DFT results

gaseous TiEt | PBE0-D3(BJ) (remark: a ground state's spin is unsure) | d(Ti-C), centre to ligand 2.111 Å | IAO partial charge of the central Ti atom 0.44 e | q_Bader(Ti), central atom 0.57 e
gaseous Ti(CH2SiMe3)(NMe2)3 | PBE0-D3(BJ) | d(Ti-C), centre to ligand 2.110 Å | d(Ti-N), centre to ligand 1.887 Å | IAO partial charge of the central Ti atom 1.32 e | q_Bader(Ti), central atom 2.07 e
gaseous TiEt⁻, triplet, anion of: ethyltitanium | ωB97X-D3(BJ) | Ti(center)–C(ligand) distance 2.203 Å
gaseous TiMeCl3 | PBE0-D3(BJ) | d(Ti-C), centre to ligand 2.021 Å | d(Ti-Cl), centre to ligand 2.178 Å | IAO partial charge of the central Ti atom 1.25 e | q_Bader(Ti), central atom 2.01 e
gaseous Ti(iPr)Cl3 | PBE0-D3(BJ) | d(Ti-C), centre to ligand 2.029 Å | d(Ti-Cl), centre to ligand 2.188 Å | IAO partial charge of the central Ti atom 1.23 e | q_Bader(Ti), central atom 1.98 e
gaseous Ti(vinyl)(OMe)3 | PBE0-D3(BJ) | d(Ti-C), centre to ligand 2.075 Å | d(Ti-O), centre to ligand 1.778 Å | IAO partial charge of the central Ti atom 1.44 e | q_Bader(Ti), central atom 2.22 e
gaseous TiPh(NMe2)3 | PBE0-D3(BJ) | d(Ti-C), centre to ligand 2.120 Å | d(Ti-N), centre to ligand 1.884 Å | IAO partial charge of the central Ti atom 1.30 e | q_Bader(Ti), central atom 2.07 e
gaseous TiEt4 | PBE0-D3(BJ) | d(Ti-C), centre to ligand 2.074 Å | IAO partial charge of the central Ti atom 1.41 e | q_Bader(Ti), central atom 1.92 e
silylation channel of the gas-phase Ti(CH₃)Cl₃ + SiH₄ reaction leading to Ti(SiH₃)Cl₃ + CH₄ | ωB97X-D3(BJ) | distance between the Ti and C atoms of the reacting bond in the first reactant 2.01 Å | MBO(Ti–C) for the reacting bond in the first reactant 1.20 | Hirshfeld partial charge on the Ti atom of the first reactant 0.45 e | second reactant's reacting H–Si bond length 1.48 Å | Mayer's bond order for the reacting hydrogen-silicon bond in the second-listed reactant 0.96
transition state for conversion of Ti(CH₃)Cl₃ and HCl into TiCl₄ and CH₄ by homogeneous vapor-phase protonolysis, reaction path with 2S+1 = 1 | ωB97X-D3(BJ) | breaking titanium–carbon bond distance 2.17 Å | Mayer bond order of the scissile titanium–carbon bond 0.91 | breaking hydrogen–chlorine bond distance 1.42 Å | Mayer bond order of the scissile hydrogen–chlorine bond 0.63 | forming Ti–Cl bond length 2.61 Å | MBO of the forming Ti–Cl bond 0.51
gaseous Ti(CH2SiMe3)Cl3⁻, doublet, anion of: trichloro(trimethylsilylmethyl)titanium | ωB97X-D3(BJ) | Ti(center)–C(ligand) distance 2.100 Å | shortest centre–ligand Ti–Cl bond distance 2.299 Å | maximum centre-to-ligand Ti–Cl distance 2.306 Å | smallest angle subtended at titanium by its carbon and chlorine neighbours 102 ° | maximum C–Ti–Cl valence angle 111 ° | Cl-Ti-Cl bond angle (min.) 108 °